Simulation summary

With r²SCAN+rVV10, we obtain for Sc$_{3}$BrCl$_{7}$ [Cm] a Sc 3d PDOS at E$_{F}$ (states/eV/Sc atom) of 1.35, a Br 4p PDOS at E$_{F}$ (states/eV/Br atom) of 0.065 and a Cl 3p PDOS at E$_{F}$ (states/eV/Cl atom) of 0.044.